First-principles data

## amorphous 2:3:1 indium-gallium-zinc oxide, O atom (bonded to 1 In and 2 Ga; 2.65 Å from the defect) at interstitial H (charge -1; as H on metal; nearest metals Ga at 1.5 Å, Ga at 2.4 Å, Ga at 2.8 Å, Ga at 3.1 Å and Ga at 3.3 Å)
r²SCAN results
remark: not checked against measurements; a learned potential made the glass; usually not the lowest form at this charge; includes a lasting rearrangement of the glass; without the cell's charged background, about 0.2 eV higher per unit of positive charge; with the core hole its sign may differ
initial-state chemical shift of the O 1s binding energy from its mean in the defect-free film: -0.25 eV
initial-state O 1s core-level shift (CLS) from the same atom's binding energy in the pristine structure: -0.02 eV

## amorphous 2:1:2 indium-gallium-zinc oxide, O atom (bonded to 1 In, 1 Ga and 2 Zn; 3.94 Å from the defect) at interstitial H (charge -1; as a hydroxyl; nearest metals Zn at 2.5 Å, In at 2.7 Å, In at 2.8 Å, In at 3.0 Å and Zn at 3.1 Å)
r²SCAN results
remark: not checked against measurements; a learned potential made the glass; metals trap two of the electrons, and in HSE06 such forms are almost never as stable as charge +1; includes a lasting rearrangement of the glass; without the cell's charged background, about 0.2 eV higher per unit of positive charge; with the core hole its sign may differ
initial-state chemical shift of the O 1s binding energy from its mean in the defect-free film: 0.08 eV
initial-state O 1s core-level shift (CLS) from the same atom's binding energy in the pristine structure: -0.21 eV

## amorphous indium-gallium oxide (1:5 In:Ga), O atom (bonded to 1 In and 2 Ga; to 2 In and 1 Ga without the defect; 2.70 Å from the defect) at interstitial H (charge -1; as H on metal; nearest metals In at 1.8 Å, Ga at 2.5 Å, Ga at 2.7 Å, Ga at 2.9 Å and Ga at 3.0 Å)
r²SCAN results
remark: not checked against measurements; a learned potential made the glass; usually not the lowest form at this charge; without the cell's charged background, about 0.2 eV higher per unit of positive charge; with the core hole its sign may differ
initial-state chemical shift of the O 1s binding energy from its mean in the defect-free film: -0.90 eV
initial-state O 1s core-level shift (CLS) from the same atom's binding energy in the pristine structure: -0.72 eV

## amorphous gallium-zinc oxide (2:1 Ga:Zn), O atom (bonded to 3 Ga; 3.01 Å from the defect) at an O vacancy (charge 0; the missing O was bonded to 2 Ga and 1 Zn; nearest metals Ga at 1.5 Å, Ga at 1.6 Å, Zn at 1.6 Å, Zn at 3.7 Å and Ga at 3.8 Å)
r²SCAN results
remark: not checked against measurements; a learned potential made the glass; with the core hole its sign may differ
initial-state chemical shift of the O 1s binding energy from its mean in the defect-free film: -0.57 eV
initial-state O 1s core-level shift (CLS) from the same atom's binding energy in the pristine structure: 0.12 eV

## amorphous 1:3:6 indium-gallium-zinc oxide, O atom (bonded to 1 Ga and 2 Zn; 3.28 Å from the defect) at interstitial H (charge -1; as H on metal; nearest metals Zn at 1.7 Å, Ga at 1.9 Å, Zn at 2.1 Å, Ga at 2.4 Å and Zn at 2.9 Å)
r²SCAN results
remark: not checked against measurements; a learned potential made the glass; usually not the lowest form at this charge; without the cell's charged background, about 0.2 eV higher per unit of positive charge; with the core hole its sign may differ
initial-state chemical shift of the O 1s binding energy from its mean in the defect-free film: -0.45 eV
initial-state O 1s core-level shift (CLS) from the same atom's binding energy in the pristine structure: 0.04 eV

## amorphous indium-gallium oxide (1:2 In:Ga), O atom (bonded to 1 In and 2 Ga; 3.92 Å from the defect) at an O vacancy holding one H (charge -1; as H on metal; the missing O was bonded to 2 In and 1 Ga; nearest metals In at 1.9 Å, In at 1.9 Å, Ga at 1.9 Å, In at 3.3 Å and Ga at 3.5 Å)
r²SCAN results
remark: not checked against measurements; a learned potential made the glass; metals trap two of the electrons, and in HSE06 such forms are almost never as stable as charge +1; without the cell's charged background, about 0.2 eV higher per unit of positive charge; with the core hole its sign may differ
initial-state chemical shift of the O 1s binding energy from its mean in the defect-free film: -0.49 eV
initial-state O 1s core-level shift (CLS) from the same atom's binding energy in the pristine structure: -0.29 eV

## amorphous indium-zinc oxide (2:1 In:Zn), O atom (bonded to 3 In and 1 Zn; 3.05 Å from the defect) at an O vacancy with one H 3.8 Å away (charge -1; as H on metal; the missing O was bonded to 3 In and 1 Zn; the metals nearest to the vacant site are Zn at 1.8 Å, In at 1.8 Å, In at 2.2 Å, Zn at 2.9 Å and In at 3.2 Å)
r²SCAN results
remark: not checked against measurements; a learned potential made the glass; it may ionize in a larger cell; metals trap two of the electrons, and in HSE06 such forms are almost never as stable as charge +1; without the cell's charged background, about 0.2 eV higher per unit of positive charge; with the core hole its sign may differ
initial-state chemical shift of the O 1s binding energy from its mean in the defect-free film: -0.13 eV
initial-state O 1s core-level shift (CLS) from the same atom's binding energy in the pristine structure: 0.25 eV

## InGaZnO4 (amorphous, quench rate = 270 K/ps), O atom (bonded to 1 In, 1 Ga and 1 Zn; 3.78 Å from the defect) at an O vacancy (charge +2; the missing O was bonded to 1 In and 2 Ga; nearest metals Ga at 2.0 Å, In at 2.1 Å, In at 2.8 Å, Ga at 3.0 Å and Ga at 3.1 Å)
r²SCAN results
remark: not checked against measurements; a learned potential made the glass; without the cell's charged background, about 0.2 eV higher per unit of positive charge; with the core hole its sign may differ
initial-state chemical shift of the O 1s binding energy from its mean in the defect-free film: 0.31 eV
initial-state O 1s core-level shift (CLS) from the same atom's binding energy in the pristine structure: 0.12 eV